Computed values

Formula	Symmetry	Theory	Result
YTiIrZn	F-43m, cubic	PBEsol+SOC	D(E) averaged from about 0.2 eV below to about 0.2 eV above E_F 0.758 states/eV per atom; average Fermi velocity 2.744 10⁵ m/s
LaPdGaSn	R3m, rhombohedral	DFT-PBEsol	heat of formation -0.8 eV per atom